Relaxed structures from a DFT study of these cases:
- N on O's site with added H near the interface of amorphous SiO2 on amorphous InGaZnO4
- N on O's site near the interface of amorphous SiO2 on amorphous InGaZnO4

They can include metastable forms and reference structures, such as a clean host or a free molecule. Learned potentials proposed many of the starting structures, and made any amorphous part.

A periodic cell (Ga20HIn20NO149Si35Zn20, charge +5, net moment 1 μB), relaxed in r2SCAN:
246
Lattice="11 0 0 0 11 0 0 0 26.3236" pbc="T T T"
Si 9.342 10.194 0.134
O 4.695 10.28 0.053
O 7.677 10.122 0.247
O 6.693 1.923 0.529
Zn 0.379 5.815 0.501
O 1.56 7.458 0.488
Zn 8.739 2.199 0.644
Ga 6.197 0.18 0.731
O 9.909 0.637 0.66
O 4.58 3.704 0.661
O 1.92 10.344 0.712
O 2.051 2.438 0.806
In 5.298 5.804 0.869
O 9.452 6.091 0.926
O 10.005 9.085 1.131
O 6.359 7.721 1.231
In 0.852 0.877 1.621
In 8.498 7.657 1.705
Ga 0.92 8.748 1.763
Zn 2.849 3.809 2.067
O 0.956 4.739 2.083
O 8.989 3.313 2.196
Zn 5.107 8.919 2.408
O 5.947 10.731 2.5
O 4.252 5.529 2.649
O 3.042 8.735 2.627
Ga 10.656 3.629 2.857
O 0.062 7.561 2.996
O 0.718 10.238 3.119
O 5.799 2.857 3.249
O 0.415 2.012 3.302
Zn 7.713 2.58 3.397
O 8.149 8.537 3.529
Zn 3.645 7.148 3.62
O 3.164 0.684 3.731
Zn 0.757 5.928 3.699
Zn 7.513 10.304 3.709
Ga 5.417 4.585 3.775
O 6.96 5.615 3.789
Ga 2.423 9.988 3.865
In 5.143 1.077 4.05
O 8.511 0.915 4.057
O 2.846 3.608 4.069
O 5.179 8.214 4.3
O 10.448 4.508 4.515
In 9.99 8.269 4.638
In 10.583 0.703 4.742
O 2.312 6.368 4.752
Zn 6.881 7.419 4.762
Ga 2.561 2.068 5.014
In 8.452 4.946 5.101
O 6.265 10.801 5.276
O 7.326 3.128 5.498
O 2.533 9.179 5.526
O 4.832 4.788 5.574
Ga 2.939 4.86 5.625
O 8.597 6.963 5.704
O 9.871 10.006 5.705
O 1.422 0.896 5.809
O 4.254 2.041 6.031
Zn 4.974 9.345 5.954
O 0.174 7.234 6.061
In 7.823 1.043 6.174
Zn 10.786 3.564 6.407
Ga 1.97 7.562 6.363
O 9.797 1.834 6.471
Ga 5.741 3.368 6.51
O 1.819 3.667 6.542
O 6.074 7.972 6.976
O 9.288 4.78 7.091
O 3.15 6.25 7.175
In 1.97 10.478 7.242
Ga 9.892 6.679 7.316
Zn 5.123 6.303 7.356
O 4.101 10.271 7.516
O 6.197 1.787 7.587
Zn 9.92 9.811 7.626
O 6.351 4.721 7.732
Ga 4.475 1.078 7.8
O 7.879 10.632 7.86
Ga 7.356 8.735 8.045
O 1.766 8.535 8.086
O 9.093 8.14 8.206
Ga 8.003 4.095 8.315
Ga 1.998 3.311 8.373
O 0.271 10.898 8.449
Zn 10.147 1.539 8.46
O 0.178 6.184 8.604
O 2.916 1.734 8.68
O 0.157 3.178 8.701
O 8.288 2.375 9.019
Ga 7.014 0.803 9.134
In 2.154 6.747 9.23
O 5.146 0.491 9.617
O 2.262 4.637 9.614
Ga 10.724 4.744 9.611
O 8.846 5.013 9.697
In 4.653 9.385 9.737
O 4.158 7.268 9.754
O 6.771 8.954 9.77
H 6.252 5.773 9.913
Zn 0.961 9.539 9.989
O 5.872 3.367 10.058
N 4.881 3.96 10.502
O 6.482 6.237 10.733
O 2.845 10.11 10.729
O 7.678 0.485 10.834
In 3.31 1.127 10.815
O 10.418 10.309 10.916
O 3.976 3.219 10.99
O 1.457 7.884 11.019
In 8.457 9.487 11.021
Ga 8.269 5.893 11.192
In 7.789 2.537 11.301
Zn 1.944 3.96 11.446
O 0.204 4.989 11.383
Ga 4.854 6.86 11.415
O 9.803 2.406 11.533
O 9.114 7.397 11.706
Ga 10.765 0.893 11.825
O 1.448 1.841 11.789
O 4.849 8.615 12.037
O 7.986 4.472 12.313
In 0.275 6.901 12.426
O 6.113 2.612 12.603
Zn 10.148 3.914 12.705
In 2.767 8.996 12.728
O 4.562 5.696 12.842
O 3.762 1.226 12.92
O 7.749 9.439 13.015
Zn 6.157 4.534 13.099
O 2.441 4.197 13.341
O 10.045 0.158 13.445
O 2.303 6.899 13.402
O 6.086 0.156 13.549
Si 5.247 1.543 13.508
Ga 5.879 9.234 13.529
Zn 8.056 0.262 13.727
Zn 8.685 7.883 13.705
O 10.57 8.447 13.727
O 1.459 10.312 13.698
Si 3.175 5.58 13.815
O 10.21 5.584 13.764
In 2.031 2.099 13.937
O 10.919 2.763 14.165
Si 10.945 9.964 14.165
O 6.583 7.57 14.256
O 4.197 9.329 14.479
O 8.263 2.038 14.565
O 5.088 2.291 14.911
O 6.536 5.033 14.999
Si 9.714 2.531 15.197
Si 9.799 5.489 15.314
O 3.6 5.521 15.387
Si 6.945 6.55 15.451
O 8.609 6.618 15.474
In 6.775 3.107 15.675
O 9.164 4.017 15.731
O 10.467 10.058 15.725
O 2.203 2.094 15.922
Si 4.165 9.774 16.057
O 0.074 5.736 16.218
O 5.541 10.631 16.285
O 10.057 1.56 16.421
O 2.862 10.611 16.474
O 8.059 10.887 16.593
Si 9.689 0.009 16.77
O 6.457 6.968 16.905
Si 3.62 5.071 16.962
O 4.295 8.501 17.017
Si 2.518 1.077 17.11
O 4.697 3.822 17.098
Si 6.634 0.187 17.308
O 6.409 1.874 17.427
O 2.129 4.736 17.488
Si 0.669 5.437 17.687
Si 5.2 7.45 17.828
O 3.837 1.488 18.01
O 4.249 6.158 17.983
Si 4.99 2.568 18.091
O 1.329 1.025 18.191
O 0.783 6.908 18.331
O 10.094 10.692 18.28
O 10.648 4.507 18.532
O 6.491 10.637 18.794
Si 0.039 0.735 19.11
O 5.847 8.097 19.171
O 10.101 2.044 19.344
O 5.418 3.078 19.543
O 2.724 8.041 19.693
Si 10.361 3.559 19.825
Si 1.26 7.356 19.794
Si 5.924 9.573 19.888
O 4.412 9.919 20.34
O 3.142 4.031 20.377
O 0.483 0.088 20.501
O 0.268 8.436 20.476
O 0.68 3.487 20.736
O 9.126 4.135 20.741
O 1.356 6.024 20.7
Si 4.693 3.87 20.76
O 5.282 5.366 20.95
Si 3.411 8.808 20.947
Si 1.806 4.543 21.123
O 6.8 9.7 21.227
Si 0.712 9.741 21.347
O 2.264 9.566 21.785
O 4.139 7.677 21.858
O 4.871 3.038 22.127
Si 5.064 6.399 22.176
Si 8.803 4.004 22.325
O 6.532 6.956 22.511
O 7.458 3.162 22.592
O 6.106 0.863 22.741
O 2.018 4.567 22.713
O 10.879 9.839 22.704
Si 6.8 10.403 22.708
Si 6.071 2.438 23.026
O 10.115 3.378 23.032
O 8.943 8.093 23.01
O 8.372 10.673 23.026
O 8.586 5.444 23.158
Si 7.89 6.934 23.335
O 4.412 5.559 23.438
Si 9.483 9.581 23.41
O 6.115 9.463 23.813
Si 2.938 5.035 23.926
O 5.733 2.759 24.593
Si 10.534 3.386 24.594
O 2.274 6.344 24.644
O 0.714 2.318 24.883
O 2.946 3.731 24.917
O 7.54 6.986 24.946
O 2.819 9.08 25.025
O 9.773 9.733 24.993
O 2.962 0.935 25.19
O 10.837 4.885 25.177
O 9.096 3.092 25.348
Si 2.226 2.386 25.49
In 6.034 8.486 25.536
In 8.648 5.206 25.59
Si 2.705 7.558 25.617
Si 3.089 10.456 25.877
Si 5.87 3.194 26.141
O 4.267 7.239 26.055
O 6.785 4.566 26.304

A periodic cell (Ga20HIn20NO149Si35Zn20, charge +6), relaxed in r2SCAN:
246
Lattice="11 0 0 0 11 0 0 0 26.3236" pbc="T T T"
Si 9.327 10.234 0.122
O 4.716 10.326 0.071
O 7.667 10.156 0.25
Zn 0.392 5.844 0.488
O 1.567 7.506 0.507
O 6.7 1.962 0.551
O 9.901 0.668 0.666
Zn 8.745 2.247 0.652
O 4.587 3.739 0.692
O 1.935 10.364 0.714
Ga 6.209 0.221 0.77
O 2.067 2.466 0.798
In 5.313 5.846 0.863
O 9.46 6.135 0.911
O 9.993 9.121 1.12
O 6.382 7.758 1.251
In 0.861 0.907 1.583
In 8.504 7.681 1.72
Ga 0.856 8.791 1.729
Zn 2.887 3.818 2.057
O 0.992 4.773 2.075
O 9.032 3.336 2.219
Zn 5.195 8.95 2.453
O 3.198 8.762 2.643
O 6.022 10.766 2.551
O 4.331 5.575 2.676
Ga 10.707 3.657 2.859
O 0.078 7.592 2.999
O 0.773 10.255 3.094
O 0.458 2.029 3.277
O 5.871 2.862 3.285
Zn 7.776 2.587 3.419
O 8.198 8.574 3.549
O 3.247 0.683 3.737
Zn 0.829 5.969 3.674
Zn 3.738 7.187 3.673
Ga 5.493 4.603 3.767
O 7.039 5.629 3.787
Ga 2.487 9.99 3.829
Zn 7.577 10.339 3.799
O 8.556 0.955 4.132
In 5.215 1.091 4.108
O 2.845 3.628 4.063
O 5.266 8.261 4.385
O 10.498 4.554 4.508
In 10.647 0.719 4.72
In 10.032 8.279 4.664
O 2.37 6.389 4.755
Zn 6.935 7.423 4.78
Ga 2.62 2.07 4.979
In 8.509 4.971 5.119
O 6.356 10.873 5.364
O 4.875 4.786 5.534
O 2.508 9.172 5.498
O 7.359 3.19 5.576
Ga 3.007 4.882 5.623
O 8.618 6.993 5.725
O 9.987 10.021 5.724
O 1.49 0.919 5.795
O 4.279 2.062 6.031
Zn 5.105 9.391 6.028
O 0.204 7.199 6.061
In 7.919 1.176 6.296
O 9.949 1.905 6.375
Zn 10.866 3.649 6.376
Ga 1.998 7.552 6.362
Ga 5.733 3.422 6.526
O 1.871 3.747 6.587
O 9.314 4.816 7.118
O 6.097 8.04 7.132
O 3.187 6.271 7.203
In 1.988 10.449 7.177
Ga 9.928 6.698 7.34
O 4.104 10.312 7.522
O 6.165 1.864 7.647
Zn 9.944 9.861 7.649
Zn 5.101 6.468 7.724
Ga 4.49 1.102 7.824
O 6.258 4.719 7.854
O 7.906 10.659 7.927
O 1.767 8.535 8.08
O 9.159 8.175 8.219
Ga 7.419 8.779 8.152
Ga 7.985 4.083 8.324
Zn 10.293 1.603 8.374
Ga 2.066 3.436 8.415
O 0.344 10.935 8.427
O 8.434 2.292 8.619
O 0.227 6.16 8.614
O 2.993 1.856 8.733
O 0.256 3.239 8.782
Ga 7.112 0.947 9.179
In 2.178 6.769 9.25
H 5.216 4.525 9.571
Ga 10.613 4.766 9.609
O 5.183 0.539 9.654
O 2.534 4.678 9.698
O 8.779 5.059 9.684
O 4.267 7.295 9.666
In 4.712 9.451 9.785
O 6.818 8.909 9.888
Zn 0.97 9.56 9.948
O 6.475 3.196 10.123
N 5.343 3.678 10.171
O 2.832 10.132 10.68
In 3.231 1.146 10.786
O 4.429 3.216 10.81
O 7.711 0.555 10.877
O 10.418 10.316 10.885
O 1.475 7.91 11.006
In 8.455 9.544 11.133
O 6.326 5.87 11.168
Ga 8.143 5.856 11.217
O 0.2 5.055 11.332
O 9.784 2.451 11.421
Zn 1.883 4.018 11.427
Ga 4.9 6.923 11.403
O 1.409 1.909 11.72
O 9.033 7.385 11.706
Ga 10.718 0.933 11.76
In 7.815 2.358 11.939
O 4.787 8.684 11.997
O 8.128 4.441 12.436
In 0.205 6.965 12.384
Zn 10.143 3.999 12.652
In 2.691 9.008 12.722
O 3.682 1.319 12.848
O 5.98 2.775 12.812
O 4.34 5.794 12.8
Zn 6.111 4.794 12.954
O 7.698 9.45 13.119
O 2.337 4.228 13.309
O 9.937 0.21 13.381
O 6.029 0.216 13.464
Si 5.124 1.566 13.55
O 2.133 6.972 13.472
Ga 5.794 9.271 13.521
O 1.389 10.417 13.607
Zn 8.651 7.861 13.695
O 10.513 8.537 13.655
Si 3.031 5.643 13.806
O 10.252 5.66 13.769
In 1.936 2.136 13.914
Zn 7.972 0.139 14.077
O 10.827 2.793 14.094
Si 10.882 10.049 14.094
O 6.389 7.605 14.258
O 8.164 2.096 14.446
O 4.099 9.408 14.431
O 6.42 5.082 14.921
O 4.907 2.131 15.021
Si 9.613 2.607 15.126
Si 9.735 5.549 15.279
O 3.484 5.535 15.368
Si 6.829 6.586 15.412
O 8.505 6.663 15.361
In 6.567 3.162 15.57
O 9.069 4.081 15.643
O 10.431 10.153 15.666
O 2.074 2.095 15.897
Si 4.094 9.791 16.031
O 5.497 10.612 16.239
O 10.945 5.8 16.26
O 9.932 1.645 16.361
O 7.99 10.938 16.427
O 2.805 10.632 16.469
Si 9.632 0.085 16.711
Si 3.531 5.099 16.945
O 6.402 6.948 16.899
O 4.242 8.491 16.947
Si 2.437 1.099 17.091
O 4.635 3.856 17.061
Si 6.578 0.22 17.243
O 6.341 1.898 17.37
O 2.042 4.749 17.47
Si 0.593 5.473 17.699
Si 5.137 7.462 17.802
O 3.755 1.535 17.98
O 4.168 6.181 17.964
Si 4.927 2.597 18.061
O 1.239 1.023 18.161
O 9.965 10.767 18.231
O 0.756 6.939 18.338
O 10.579 4.548 18.552
O 6.511 10.646 18.724
Si 10.95 0.763 19.093
O 5.795 8.133 19.127
O 10.045 2.086 19.346
O 5.369 3.102 19.51
O 2.705 8.089 19.666
Si 10.31 3.596 19.841
Si 1.255 7.379 19.794
Si 5.906 9.611 19.839
O 4.394 9.982 20.275
O 3.105 4.005 20.399
O 0.383 0.086 20.47
O 0.255 8.439 20.491
O 0.633 3.524 20.744
Si 4.667 3.889 20.749
O 1.383 6.048 20.693
O 9.083 4.17 20.767
O 5.224 5.403 20.912
Si 3.399 8.873 20.905
Si 1.78 4.558 21.133
O 6.769 9.745 21.187
Si 0.686 9.765 21.334
O 2.253 9.641 21.736
O 4.144 7.75 21.819
O 4.885 3.075 22.121
Si 5.037 6.446 22.136
Si 8.787 4.031 22.352
O 6.522 6.961 22.475
O 7.458 3.176 22.638
O 1.979 4.6 22.729
O 10.879 9.852 22.709
Si 6.788 10.427 22.681
O 6.088 0.884 22.755
Si 6.061 2.461 23.04
O 10.112 3.416 23.044
O 8.925 8.114 23.016
O 8.364 10.694 22.983
O 8.565 5.47 23.195
Si 7.857 6.966 23.332
O 4.38 5.617 23.404
Si 9.469 9.607 23.393
O 6.125 9.465 23.784
Si 2.924 5.073 23.921
O 5.713 2.782 24.612
Si 10.543 3.423 24.6
O 2.276 6.37 24.681
O 0.722 2.352 24.888
O 2.962 3.765 24.913
O 7.499 7.021 24.945
O 2.848 9.11 25.032
O 9.747 9.777 24.981
O 2.973 0.963 25.192
O 10.847 4.922 25.178
O 9.107 3.135 25.364
Si 2.24 2.418 25.479
In 6.035 8.543 25.539
In 8.647 5.251 25.571
Si 2.718 7.594 25.634
Si 3.109 10.488 25.882
O 4.283 7.278 26.071
Si 5.87 3.224 26.154
O 6.788 4.596 26.312

A periodic cell (Ga20HIn20NO149Si35Zn20, charge +6), relaxed in r2SCAN:
246
Lattice="11 0 0 0 11 0 0 0 26.3236" pbc="T T T"
Si 9.336 10.205 0.134
O 4.69 10.273 0.071
O 7.676 10.113 0.274
O 6.688 1.916 0.537
Zn 0.365 5.811 0.501
O 1.549 7.459 0.503
Zn 8.735 2.207 0.643
Ga 6.194 0.175 0.741
O 9.9 0.641 0.68
O 4.575 3.698 0.671
O 1.914 10.334 0.728
O 2.038 2.437 0.81
In 5.284 5.796 0.851
O 9.436 6.099 0.919
O 9.999 9.087 1.127
O 6.337 7.721 1.234
In 0.847 0.877 1.619
In 8.467 7.671 1.661
Ga 0.873 8.752 1.744
Zn 2.84 3.797 2.064
O 0.942 4.737 2.091
O 8.991 3.307 2.206
Zn 5.116 8.917 2.415
O 5.955 10.727 2.518
O 4.266 5.533 2.649
O 3.105 8.73 2.643
Ga 10.653 3.627 2.874
O 0.076 7.559 3.006
O 0.723 10.229 3.117
O 5.798 2.823 3.241
O 0.407 2.004 3.307
Zn 7.711 2.574 3.39
O 8.155 8.533 3.505
Zn 3.673 7.141 3.645
O 3.168 0.669 3.746
Zn 0.775 5.923 3.697
Zn 7.519 10.296 3.723
Ga 5.42 4.557 3.751
O 6.977 5.575 3.769
Ga 2.431 9.97 3.849
O 8.507 0.913 4.074
In 5.143 1.06 4.068
O 2.813 3.607 4.061
O 5.208 8.208 4.342
O 10.44 4.505 4.535
In 9.984 8.258 4.628
In 10.581 0.705 4.746
Zn 6.889 7.378 4.705
O 2.32 6.369 4.763
Ga 2.56 2.07 5.005
In 8.443 4.938 5.124
O 6.274 10.799 5.3
O 7.321 3.126 5.488
O 4.825 4.745 5.52
O 2.517 9.174 5.522
Ga 2.964 4.868 5.637
O 8.57 6.971 5.696
O 9.873 10 5.696
O 1.416 0.915 5.816
O 4.253 2.031 6.023
Zn 5.002 9.322 5.993
O 0.164 7.233 6.064
In 7.821 1.067 6.182
Zn 10.784 3.583 6.432
Ga 1.969 7.553 6.362
O 9.796 1.841 6.475
Ga 5.738 3.404 6.497
O 1.826 3.687 6.552
O 9.259 4.795 7.119
O 3.153 6.259 7.193
O 6.009 8.026 7.153
In 1.973 10.477 7.215
Ga 9.887 6.676 7.319
O 4.086 10.294 7.516
O 6.199 1.819 7.585
Zn 9.965 9.809 7.611
O 6.318 4.752 7.711
Ga 4.484 1.094 7.788
Zn 5.082 6.382 7.758
O 7.883 10.658 7.884
O 1.754 8.546 8.084
Ga 7.39 8.787 8.056
O 9.111 8.16 8.189
Ga 2.016 3.345 8.379
Ga 7.941 4.154 8.372
O 0.285 10.921 8.429
Zn 10.154 1.564 8.461
O 0.174 6.178 8.603
O 2.955 1.779 8.691
O 0.175 3.198 8.707
O 8.293 2.413 9.021
Ga 7.034 0.866 9.139
In 2.134 6.758 9.227
O 5.182 0.483 9.607
O 2.325 4.66 9.616
Ga 10.695 4.749 9.622
O 8.839 5.046 9.724
O 4.212 7.249 9.677
O 6.838 8.91 9.835
In 4.656 9.402 9.751
Zn 1 9.575 9.982
O 5.949 3.43 10.059
H 6.738 7.551 10.331
N 4.981 4.023 10.55
O 2.862 10.155 10.699
O 7.712 0.503 10.825
In 3.342 1.174 10.806
O 6.596 6.616 10.767
O 10.476 10.366 10.907
O 4.05 3.282 10.979
O 1.499 7.909 11.007
In 8.543 9.552 11.095
Ga 8.254 5.941 11.217
In 7.814 2.556 11.336
Zn 1.973 3.985 11.44
O 0.239 5.011 11.369
Ga 4.868 6.806 11.387
O 9.831 2.452 11.521
O 9.192 7.426 11.698
Ga 10.795 0.941 11.847
O 1.476 1.883 11.779
O 4.811 8.601 11.998
O 7.934 4.513 12.3
In 0.295 6.923 12.415
O 6.128 2.599 12.6
Zn 10.205 3.937 12.708
In 2.772 9.015 12.735
O 4.559 5.688 12.829
O 3.776 1.238 12.899
O 7.761 9.425 13.044
Zn 6.142 4.519 13.13
O 2.441 4.206 13.338
O 10.027 0.162 13.422
O 2.309 6.91 13.394
O 6.085 0.133 13.53
Si 5.262 1.53 13.502
Ga 5.867 9.206 13.51
Zn 8.719 7.878 13.717
O 10.605 8.47 13.724
O 1.459 10.361 13.665
Zn 8.041 0.243 13.819
Si 3.175 5.589 13.815
O 10.223 5.597 13.752
In 2.056 2.11 13.944
O 10.923 2.753 14.155
O 6.54 7.56 14.247
Si 10.953 9.992 14.156
O 4.187 9.334 14.462
O 8.257 2.055 14.563
O 5.097 2.28 14.901
O 6.531 5.029 15.012
Si 9.713 2.546 15.193
Si 9.802 5.506 15.303
O 3.607 5.522 15.38
Si 6.931 6.556 15.442
O 8.601 6.635 15.427
In 6.765 3.109 15.701
O 9.17 4.036 15.714
O 10.475 10.091 15.713
O 2.205 2.091 15.926
Si 4.164 9.771 16.049
O 0.065 5.764 16.217
O 5.539 10.63 16.271
O 10.049 1.581 16.421
O 2.86 10.605 16.465
O 8.054 10.901 16.556
Si 9.686 0.029 16.765
O 6.471 6.971 16.905
Si 3.618 5.071 16.959
O 4.305 8.492 16.998
Si 2.512 1.068 17.114
O 4.686 3.81 17.092
Si 6.631 0.183 17.299
O 6.399 1.869 17.433
O 2.121 4.746 17.473
Si 0.664 5.452 17.686
Si 5.206 7.448 17.825
O 3.829 1.478 18.015
O 4.258 6.153 17.975
Si 4.977 2.564 18.1
O 1.315 1.013 18.183
O 0.785 6.918 18.333
O 10.07 10.706 18.277
O 10.641 4.519 18.526
O 6.505 10.622 18.78
Si 0.024 0.744 19.11
O 5.845 8.093 19.17
O 10.094 2.058 19.336
O 5.405 3.085 19.546
O 2.724 8.047 19.693
Si 10.352 3.573 19.822
Si 1.259 7.365 19.798
Si 5.926 9.571 19.884
O 4.415 9.926 20.328
O 3.133 4.04 20.381
O 0.461 0.099 20.504
O 0.267 8.447 20.476
O 0.669 3.497 20.734
O 9.118 4.148 20.743
O 1.351 6.035 20.708
Si 4.683 3.88 20.765
Si 3.409 8.822 20.942
O 5.273 5.377 20.955
Si 1.796 4.551 21.126
O 6.797 9.701 21.228
Si 0.708 9.752 21.346
O 2.264 9.588 21.775
O 4.134 7.694 21.864
O 4.862 3.051 22.134
Si 5.05 6.411 22.18
Si 8.796 4.014 22.326
O 6.518 6.965 22.528
O 7.451 3.176 22.6
O 6.102 0.873 22.731
O 2.003 4.567 22.719
O 10.88 9.84 22.709
Si 6.797 10.414 22.703
Si 6.065 2.446 23.025
O 10.108 3.387 23.034
O 8.934 8.101 23.029
O 8.369 10.683 23.022
O 8.577 5.452 23.176
Si 7.878 6.944 23.345
O 4.395 5.572 23.444
Si 9.48 9.592 23.408
O 6.111 9.486 23.821
Si 2.925 5.035 23.929
O 5.726 2.755 24.599
Si 10.527 3.383 24.594
O 2.255 6.336 24.663
O 0.705 2.313 24.887
O 2.939 3.73 24.923
O 7.523 6.994 24.96
O 2.812 9.077 25.036
O 9.767 9.757 24.994
O 2.955 0.931 25.208
O 10.829 4.878 25.188
O 9.086 3.088 25.346
Si 2.218 2.384 25.49
In 6.003 8.483 25.521
In 8.638 5.203 25.577
Si 2.689 7.555 25.624
Si 3.083 10.451 25.888
Si 5.865 3.186 26.144
O 4.254 7.236 26.059
O 6.78 4.56 26.314

A periodic cell (Ga20HIn20NO149Si35Zn20, charge +5, net moment 1 μB), relaxed in r2SCAN:
246
Lattice="11 0 0 0 11 0 0 0 26.3236" pbc="T T T"
Si 9.289 10.219 0.128
O 4.7 10.345 0.061
O 7.629 10.173 0.224
O 6.674 1.969 0.523
Zn 0.395 5.838 0.471
O 1.552 7.522 0.522
O 9.879 0.658 0.639
Zn 8.717 2.236 0.636
O 4.564 3.76 0.666
O 1.915 10.376 0.692
Ga 6.178 0.238 0.782
O 2.054 2.467 0.769
In 5.317 5.863 0.863
O 9.466 6.127 0.905
O 9.947 9.123 1.148
O 6.412 7.754 1.262
In 0.842 0.914 1.559
Ga 0.809 8.794 1.742
In 8.528 7.628 1.812
Zn 2.88 3.811 2.037
O 0.977 4.772 2.054
O 9.01 3.318 2.191
Zn 5.235 8.944 2.483
O 3.231 8.773 2.625
O 6.039 10.765 2.554
O 4.357 5.586 2.674
Ga 10.674 3.664 2.837
O 0.02 7.594 3.008
O 0.787 10.259 3.072
O 0.45 2.041 3.245
O 5.878 2.86 3.239
Zn 7.797 2.588 3.457
O 8.189 8.554 3.607
O 3.278 0.699 3.676
Zn 0.801 5.967 3.656
Zn 3.745 7.194 3.659
Ga 5.521 4.598 3.752
O 7.058 5.638 3.835
Ga 2.516 10.009 3.799
Zn 7.592 10.331 3.818
O 2.841 3.642 4.022
O 8.589 0.932 4.128
In 5.245 1.103 4.122
O 5.268 8.253 4.393
O 10.44 4.59 4.463
In 10.677 0.692 4.691
O 2.355 6.396 4.709
In 10.021 8.251 4.73
Ga 2.64 2.074 4.921
Zn 6.921 7.414 4.876
In 8.467 4.973 5.246
O 6.378 10.867 5.364
O 7.375 3.141 5.5
O 4.871 4.754 5.506
O 2.507 9.195 5.467
Ga 3.016 4.907 5.593
O 1.532 0.905 5.741
O 10.032 10.014 5.749
O 8.624 6.994 5.798
O 4.282 2.054 5.993
Zn 5.137 9.38 6.036
O 0.221 7.16 6.09
In 7.983 1.17 6.327
O 10.032 1.92 6.306
Zn 10.84 3.69 6.274
Ga 2.016 7.576 6.32
Ga 5.776 3.423 6.508
O 1.836 3.753 6.5
O 3.224 6.322 7.141
O 6.143 7.997 7.096
O 9.38 4.796 7.189
In 2.027 10.484 7.17
Ga 9.969 6.659 7.405
O 4.147 10.279 7.518
O 6.184 1.847 7.578
O 6.388 4.77 7.696
Zn 5.155 6.401 7.747
Zn 9.95 9.857 7.682
Ga 4.527 1.076 7.792
O 7.921 10.641 7.934
O 1.76 8.57 8.033
Ga 7.44 8.774 8.132
Zn 10.36 1.603 8.31
Ga 2.05 3.269 8.257
O 9.192 8.153 8.265
O 0.374 10.936 8.418
O 8.524 2.225 8.451
Ga 7.91 4.018 8.519
O 2.936 1.712 8.605
O 0.334 6.105 8.649
O 0.351 3.175 8.906
Ga 7.095 1.094 9.197
In 2.212 6.883 9.207
O 2.773 4.649 9.377
O 5.171 0.585 9.649
Ga 10.665 4.724 9.639
O 8.854 5.073 9.736
O 4.265 7.317 9.662
In 4.733 9.486 9.816
O 6.761 3.149 9.935
O 6.808 8.881 9.865
H 5.894 3.573 10.033
N 3.963 4.208 9.984
Zn 0.991 9.635 9.977
O 2.845 10.183 10.695
In 3.265 1.214 10.781
O 7.732 0.569 10.858
O 10.403 10.327 10.878
O 3.612 3.395 10.966
O 1.49 7.945 10.999
In 8.443 9.549 11.068
O 6.359 5.915 11.238
O 0.334 5.015 11.338
Ga 8.162 5.868 11.263
O 9.77 2.492 11.405
Ga 4.883 6.897 11.397
In 7.743 2.507 11.724
Zn 1.78 3.809 11.69
O 9.091 7.389 11.705
Ga 10.651 0.944 11.761
O 1.357 1.8 11.821
O 4.771 8.675 12
In 0.235 6.964 12.381
O 8.15 4.473 12.499
O 5.919 2.762 12.693
Zn 10.127 3.985 12.68
In 2.696 9.04 12.743
O 4.281 5.784 12.797
O 3.66 1.269 12.883
Zn 6.032 4.755 12.899
O 7.685 9.449 13.055
O 6.018 0.221 13.447
O 9.935 0.2 13.388
Si 5.119 1.58 13.518
O 2.287 4.216 13.526
O 2.123 6.994 13.494
Ga 5.791 9.281 13.509
Zn 8.66 7.897 13.671
O 10.532 8.538 13.673
O 1.396 10.43 13.697
O 10.309 5.642 13.763
Zn 7.968 0.219 13.879
Si 3.007 5.651 13.857
In 1.911 1.992 13.989
O 10.814 2.755 14.116
Si 10.874 10.048 14.128
O 6.375 7.651 14.29
O 4.099 9.435 14.443
O 8.149 2.092 14.503
O 6.4 5.092 14.885
O 4.933 2.17 14.986
Si 9.601 2.599 15.152
Si 9.743 5.553 15.256
O 8.505 6.66 15.302
O 3.516 5.645 15.413
Si 6.827 6.585 15.389
In 6.588 3.182 15.554
O 9.082 4.092 15.649
O 10.406 10.158 15.69
O 2.062 2.056 15.966
Si 4.112 9.796 16.045
O 10.926 5.841 16.264
O 5.487 10.652 16.258
O 9.937 1.652 16.4
O 2.815 10.6 16.537
O 7.986 10.945 16.506
Si 9.614 0.093 16.74
O 6.439 6.909 16.904
O 4.3 8.482 16.934
Si 3.538 5.146 16.965
O 4.602 3.872 17.062
Si 2.45 1.07 17.156
Si 6.571 0.254 17.264
O 6.339 1.935 17.372
O 2.04 4.812 17.48
Si 0.58 5.512 17.695
Si 5.186 7.458 17.802
O 3.777 1.534 18.013
O 4.2 6.196 18.009
Si 4.927 2.623 18.056
O 1.277 1.002 18.254
O 0.715 6.977 18.345
O 9.988 10.766 18.255
O 10.58 4.567 18.548
O 6.476 10.698 18.754
Si 10.947 0.766 19.127
O 5.831 8.155 19.123
O 10.048 2.1 19.348
O 5.368 3.136 19.505
O 2.68 8.116 19.666
Si 10.308 3.613 19.832
Si 1.23 7.407 19.796
Si 5.905 9.63 19.846
O 4.39 9.98 20.288
O 3.094 4.028 20.402
O 0.331 0.109 20.532
O 0.236 8.461 20.513
O 0.625 3.547 20.747
Si 4.657 3.904 20.745
O 1.366 6.07 20.684
O 9.074 4.185 20.752
O 5.217 5.413 20.924
Si 3.383 8.883 20.909
Si 1.769 4.585 21.131
O 6.767 9.757 21.198
Si 0.671 9.779 21.365
O 2.244 9.66 21.744
O 4.115 7.749 21.821
O 4.869 3.072 22.109
Si 5.021 6.457 22.144
Si 8.772 4.038 22.335
O 6.504 6.978 22.474
O 7.443 3.179 22.61
O 1.962 4.644 22.726
Si 6.786 10.431 22.693
O 6.086 0.889 22.768
O 10.883 9.838 22.755
Si 6.048 2.469 23.03
O 10.092 3.416 23.029
O 8.912 8.11 22.996
O 8.365 10.693 22.997
O 8.545 5.472 23.179
Si 7.842 6.967 23.326
O 4.369 5.626 23.413
Si 9.459 9.591 23.408
O 6.126 9.464 23.792
Si 2.914 5.083 23.927
O 5.701 2.812 24.594
Si 10.523 3.425 24.585
O 2.278 6.364 24.723
O 0.703 2.353 24.864
O 2.949 3.753 24.884
O 7.495 7.021 24.937
O 2.836 9.111 25.028
O 9.715 9.721 25.001
O 2.955 0.961 25.16
O 10.833 4.926 25.158
O 9.091 3.139 25.351
Si 2.224 2.413 25.454
In 8.637 5.255 25.573
In 6.066 8.568 25.568
Si 2.718 7.606 25.659
Si 3.096 10.494 25.872
Si 5.851 3.239 26.142
O 4.286 7.306 26.088
O 6.778 4.604 26.307
